Simulation summary

Calculations on trigonal Sn2BaTe3 (P-3m1) (P3m1 site ordering, fraction of unlike pairs = 17%) with PET-OMAD-S (machine-learned potential) yield an energy difference ΔE with respect to the P-3m1 arrangement having 33% dissimilar-atom pairs of -15.48 meV/atom.

With MS-PBEl, we obtain for trigonal Y3As2Bi (P-3m1) (P3m1 site ordering, fraction of unlike pairs = 33%) (remark: doubtful: it includes the strain energy of another functional's geometry) an energy difference ΔE with respect to the P-3m1 arrangement having 33% dissimilar-atom pairs of -0.443 meV/atom.

With rev-vdW-DF2, we obtain for trigonal Sn3S2Se4 (P-3m1) (P-3m1 site ordering, fraction of unlike pairs = 17%) an energy difference ΔE with respect to the P-3m1 arrangement having 33% dissimilar-atom pairs of -0.108 meV/atom.

Calculations on Sn3SeTe2 (P-3m1) (P-3m1 order with 17% unlike pairs) with PET-OMat-S (machine-learned potential) yield an energy difference ΔE with respect to the P-3m1 arrangement having 33% dissimilar-atom pairs of 0.708 meV/atom.